Calculated properties

CaSi2H4I2 (C2/m)
functional: rev-vdW-DF2
total magnetic moment per atom: 0.00 μB per atom

ScNb2B2 (P4/mbm)
functional: r2SCAN
total magnetic moment per atom: 0.00 μB per atom

V6OsSi (Pm-3)
functional: r2SCAN
total magnetic moment per atom: 0.00 μB per atom

LiAu3 (I4/mmm)
functional: PBEsol
total magnetic moment per atom: 0.00 μB per atom

PdAu4 (I4/m)
functional: r2SCAN
total magnetic moment per atom: 0.00 μB per atom

Na3BO3 (Pnma)
functional: r2SCAN
total magnetic moment per atom: 0.00 μB per atom

NaSrBe2Ge2 (P6_3/mmc)
functional: r2SCAN
total magnetic moment per atom: 0.00 μB per atom

KCuTiS3 (C2/m)
functional: r2SCAN
total magnetic moment per atom: 0.00 μB per atom

LiTiNiIn (F-43m)
functional: r2SCAN
total magnetic moment per atom: 0.00 μB per atom

Ba3Au2O6 (Pmmm)
functional: r2SCAN
total magnetic moment per atom: 0.00 μB per atom

VGa3 (I4/mmm)
functional: PBE
total magnetic moment per atom: 0.00 μB per atom

LaF3 (P-3c1)
functional: r2SCAN
total magnetic moment per atom: 0.00 μB per atom

Ca4PtN3 (Amm2)
functional: r²SCAN+rVV10
total magnetic moment per atom: 0.00 μB per atom

RaPt2O4 (I4_1/a)
functional: r2SCAN
total magnetic moment per atom: 0.00 μB per atom

CaIrSi2 (Cmcm)
functional: r2SCAN
total magnetic moment per atom: 0.00 μB per atom

Ca2InS2Br3 (C2/m)
functional: r2SCAN
total magnetic moment per atom: 0.00 μB per atom

CaGa2I4 (C2/m)
functional: r²SCAN+rVV10
total magnetic moment per atom: 0.00 μB per atom

PrN2 (I4/mmm)
functional: r2SCAN
remark: 4f moments left out
total magnetic moment per atom: 0.19 μB per atom

CdB26N26 (P321)
functional: r²SCAN+D4
total magnetic moment per atom: 0.00 μB per atom

Al3Si5P2 (I-4m2)
functional: r2SCAN
total magnetic moment per atom: 0.00 μB per atom

LuMg2TaO6 (R3)
functional: HSE06
total magnetic moment per atom: 0.00 μB per atom

Yb2SnGe2 (P4/mbm)
functional: r2SCAN
total magnetic moment per atom: 0.00 μB per atom

Li3TaO4 (C2/m)
functional: r²SCAN+rVV10
total magnetic moment per atom: 0.00 μB per atom

BaPt2Cd2 (I4/mmm)
functional: r2SCAN
total magnetic moment per atom: 0.00 μB per atom